First-principles data

Crystal & System & Theory & Ti-L bond length in the reactant (L = leaving ligand, bound through N) [Å] & Total Wiberg-Mayer bond index to the leaving ligand & Relaxed force constant of the breaking bond [N/m] & q$_{Bader}$(leaving ligand) in the reactant [e] & ΔE$_{elec}$ for dissociation into unrelaxed fragments [kJ/mol] \\
\hline
gas-phase reaction TiCl2(NH2)2 → TiCl2(NH2) + NH2 & - & PBE0-D3(BJ) & 1.857 & 1.16 & 367 & -0.45 & 369 \\
gas-phase reaction Ti(NHEt)(NMe2)3 → Ti(NMe2)3 + NHEt & - & PBE0-D3(BJ) & 1.913 & 0.94 & 287 & -0.56 & 385 \\
gas-phase reaction TiCl3(NMe2) → TiCl3 + NMe2 & - & PBE0-D3(BJ) & 1.826 & 1.20 & 391 & -0.31 & 327 \\
the gas-phase reaction Ti(NMe2)4(py) → Ti(NMe2)4 + pyridine & py: pyridine & PBE0-D3(BJ) & 2.449 & 0.19 & 33 & 0.02 & 75 \\
the gas-phase reaction Ti(NMe2)2(OH)2 → Ti(NMe2)(OH)2 + NMe2 & - & PBE0-D3(BJ) & 1.886 & 0.99 & 320 & -0.49 & 339 \\
gas-phase reaction Ti(NCO)(NMe2)3 → Ti(NMe2)3 + NCO & - & PBE0-D3(BJ) & 1.958 & 0.65 & 250 & -0.73 & 520 \\
gas-phase reaction TiCp2(NMe2)2 → TiCp2(NMe2) + NMe2 & - & PBE0-D3(BJ) & 1.970 & 0.92 & 200 & -0.51 & 245 \\
gas-phase reaction Ti(NMe2)(OMe)3 → Ti(OMe)3 + NMe2 & - & PBE0-D3(BJ) & 1.885 & 1.00 & 331 & -0.48 & 343 \\
gas-phase reaction Ti(NMe2)2(OiPr)2 → Ti(NMe2)(OiPr)2 + NMe2 & - & PBE0-D3(BJ) & 1.899 & 0.95 & 314 & -0.52 & 348 \\